{"compound": "α-cristobalite SiO2(101) with 4.9 single silanols per nm²", "system": "band of the skeletal bend at N bonded to two C, Hf and Si (one mode per cell) at the reacting site after the step Hf-O-H* + SiH(NMe2)3 → Hf-O-SiH(NMe2)2* + HNMe2 (earlier: HfCl4 binds at O-H and loses Cl as HCl, then H2O replaces the grafted group's Cl with OH, releasing HCl (three times)), 1.6 nm² cell", "method": "rev-vdW-DF2", "remark": "such values missed their lab check in r2SCAN+rVV10; the product may have lower forms", "ω_harm [1/cm]": 409}